DFT results

| formula | system | theory | remark | result |
|---|---|---|---|---|
| polar o-phase of Hf0.5Zr0.5O2 (Pca2₁) | (111) film at +1% biaxial strain, one quasi-random Hf16Zr16O64 cell, uniform polarization reversal through the tetragonal structure | r2SCAN+rVV10 | - | volume per cation site (at the transition state) 33.76 Å³; theoretical band gap (at the transition state) 4.84 eV |
| wurtzite AlN with Zn on 8.33% of the cation sites and Si on 8.33% of the cation sites | (0001) film at -3% biaxial strain, one quasi-random Al40Zn4Si4N48 cell, uniform polarization reversal through the layered hexagonal structure | r2SCAN+rVV10 | - | volume per cation site (at the transition state) 18.84 Å³; c/a ratio (at the transition state) 1.599; theoretical band gap (at the transition state) 3.64 eV |
| layered hexagonal (held flat) ZnO with Ca on 33.3% of the cation sites | stress-free, one quasi-random Zn32Ca16O48 cell | r2SCAN+rVV10 | - | volume per cation site 25.45 Å³; c/a ratio 1.282 |
| cubic rocksalt (B1) AlN with calcium and hafnium substituting 8.33% and 8.33% of the cations, respectively | stress-free, one quasi-random Al40Ca4Hf4N48 cell | r2SCAN+rVV10 | - | volume per cation site 18.18 Å³ |
| w-AlN with 12.5% Si and 4.17% compensating vacancies on the cation sublattice | stress-free, one quasi-random Al40Si6N48 cell, lowest unconstrained path found for polarization reversal in 48 formula units | r2SCAN+rVV10 | - | volume per cation site (at the transition state) 20.75 Å³; c/a ratio (at the transition state) 1.620; theoretical band gap (at the transition state) 3.30 eV |
| t-phase HfO2 (P42/nmc) with 18.8% Ga (cation-site basis) and 4.69% compensating O vacancies (O-site basis) | stress-free, one quasi-random Hf26Ga6O61 cell | r2SCAN+rVV10 | the tetragonal cell is distorted, and is tetragonal only on average | volume per cation site 32.69 Å³ |
| wurtzite AlN with Ca on 8.33% of the cation sites and Si on 8.33% of the cation sites | (0001) film at +2% biaxial strain, one quasi-random Al40Ca4Si4N48 cell, lowest unconstrained path found for polarization reversal in 48 formula units | r2SCAN+rVV10 | - | volume per cation site (at the transition state) 22.23 Å³; c/a ratio (at the transition state) 1.561; theoretical band gap (at the transition state) 3.26 eV |
| polar orthorhombic (Pca21) HfO2 with Gd on 3.12% of the cation sites and F on 1.56% of the anion sites | stress-free, one quasi-random Hf31GdO63F cell | r2SCAN+rVV10 | - | volume per cation site 33.36 Å³; mean polar displacement of the anions from their fluorite sites 0.285 Å |